With r²SCAN+rVV10, we obtain for an N atom (in Cl4H5HfN3Ta; bonded to H, Ta and Hf) of the adsorbed product of the step Hf-N-H* + TaCl5 → Hf-N-TaCl4* + HCl (earlier: HfCl4 binds at N-H and loses Cl as HCl, then NH3 replaces the grafted group's Cl with NH2, releasing HCl (three times)) on β-Si3N4(0001) with 6.0 NH2 and 6.0 NH per nm² (coverage 0.67 per nm²) (remark: the product may have lower forms) a bonded N–H distance of 1.01 Å, a bonded N–Ta distance of 1.90 Å, a bonded N–Hf distance of 2.16 Å and a vertical distance above the highest heavy atom of the adsorbate-free surface of 1.2 Å.